Calculated properties

r²SCAN predicts that Mg4ScS5 (I4/mmm) has an incompressibility of 84 GPa.